We ran PET-MAD-S 1.6 (machine-learned potential) on hexagonal Ti₂PdN(112̄0) [P6₃/mmc] (d_slab = 5.9 Å) and found that its surface energy is 2.36 J/m2.

We ran DFT-r2SCAN on tetragonal Zr₅Ga₃(101) [I4/mcm] (d_slab = 7.2 Å) and found that its surface energy is 1.77 J/m2.

When the (10-10) surface of CdHgS2 [R-3m] (5.9 Å film) is calculated with MACE-MPA-0 (machine-learned potential), the surface energy is 0.19 J/m2.

We ran PET-OMAD-S (machine-learned potential) on monoclinic NbPt₄Pd₂(100) [C2/m] (d_slab = 8.7 Å) and found that its surface energy is 2.11 J/m2.